Computed values

* LiCuSi (Pnma): PBEsol shear elastic modulus 34 GPa, E 89 GPa
* vanadium oxide V$_{2}$O$_{5}$ (P2$_{1}$/m), no spin: r2SCAN+U+rVV10 shear elastic modulus 34.5 GPa, E 86.5 GPa
* L12 Ni$_{3}$Mn (Pm$\bar{3}$m): r2SCAN shear elastic modulus 100 GPa, E 256 GPa
* η-Sn$_{4}$Au (Ccce): PBEsol shear elastic modulus 13 GPa, E 36 GPa [measured: Sn4Au (Aea2): Young's modulus = 71.1 GPa (bulk specimen, resonance)]
* Sc2Ga5O10 (R-3m): PBEsol shear elastic modulus 50 GPa, E 127 GPa
* platinum vanadium oxide PtVO$_{4}$ (Cmmm): r2SCAN+U shear elastic modulus 113 GPa, E 296 GPa
* SnCs$_{3}$PTe$_{2}$ (P2$_{1}$/c): r2SCAN+rVV10 shear elastic modulus 7 GPa, E 17 GPa
* CsOF$_{8}$P (P$\bar{1}$): r2SCAN+rVV10 shear elastic modulus 5 GPa, E 14 GPa
* copper titanium tantalum oxide Cu$_{3}$Ti$_{2}$Ta$_{2}$O$_{12}$ (Pn$\bar{3}$): r2SCAN+U shear elastic modulus 117 GPa, E 301 GPa
* ruthenium tin germanide Ru$_{4}$SnGe$_{3}$ (R3): r2SCAN shear elastic modulus 85 GPa, E 220 GPa
* Ni3B7O13I (R3c): r2SCAN+U shear elastic modulus 107 GPa, E 259 GPa
* Ni2Be5 (P6/mmm): r2SCAN shear elastic modulus 97.7 GPa, E 244 GPa
* SrS$_{2}$O$_{6}$ (R$\bar{3}$): r2SCAN shear elastic modulus 16 GPa, E 44 GPa
* Cu3TaTe3Se (R3m): r2SCAN shear elastic modulus 24 GPa, E 58 GPa
* iron fluoride Fe$_{2}$F$_{9}$ (R32): r2SCAN+U shear elastic modulus 19 GPa, E 47 GPa
* silver gold gallium telluride Ag$_{3}$AuGa$_{4}$Te$_{8}$ (Pc): r2SCAN+rVV10 shear elastic modulus 18 GPa, E 49 GPa